compound  symmetry  theory  result
Ge4MnNiY2  Amm2  r2SCAN  manganese electric field gradient (V_zz) -3.07 ×10²¹ V/m²; η of the EFG at Mn 0.76; Mn quadrupolar coupling magnitude 24.5 MHz; highest-frequency Mn NQR line 6.74 MHz; nickel electric field gradient (V_zz) 1.12 ×10²¹ V/m²; η of the EFG at Ni 0.34
Sc12ZrIn3  P4/mmm  r2SCAN  magnetic moment 0.31 Bohr magnetons per atom
EuLa3O14Zr4  R-3m  r2SCAN  spin splitting between the valence band edges 0.22 eV; opposite-spin CBM relative to the overall CBM 3.47 eV
InLa2Mg3Ni2  Cm  r2SCAN  width of the hyperbolic frequency range 0.00 eV; absorptive part ε_2 of the interband dielectric function averaged from 800 to 2500 nm 33
La4PtSe2Te  P2/m  r²SCAN+rVV10  La 5d orbital occupancy per atom 2.1; centre of gravity of the occupied La 5d states with respect to the Fermi energy -2.78 eV; La 4f orbital occupancy per atom 0.2; centre of gravity of the occupied La 4f states with respect to the Fermi energy -2.58 eV; Pt 5d orbital occupancy per atom 8.9; centre of gravity of the occupied Pt 5d states with respect to the Fermi energy -3.42 eV
C12H16CdK2N12O16  C2/m  r²SCAN+rVV10  volume per atom 9.7 Å³/atom
Ag3AlGa2Se6  I-4  HSE06  computed band gap 1.69 eV
Na5Fe3F14  P21/c  r²SCAN+U shifted to the HSE06 gap  RI (long-wavelength limit) 1.46; optical dielectric constant 2.13; index of refraction n for 589 nm light 1.47; birefringence in the long-wavelength limit 0.013; birefringence Δn at 589 nm 0.014; V-number 43
Al2Pd5Pt  Pbam  r2SCAN  interband contribution to ε_2 at 3 eV 14; interband contribution to ε_2 at 5 eV 5.3
Au2InSrZn2  P-3m1  r2SCAN  compression modulus 69 GPa
InNiSe3Ta  P21/m  r2SCAN  interband contribution to ε_2 at 0.5 eV 15; interband contribution to ε_2 at 0.75 eV 6.4; interband contribution to ε_2 at 1 eV 5.7; interband contribution to ε_2 at 1.25 eV 7.0; interband contribution to ε_2 at 1.5 eV 7.3; interband contribution to ε_2 at 2 eV 9.2
AcAlNpO6  P312  r²SCAN+U  formation enthalpy -3.31 eV per atom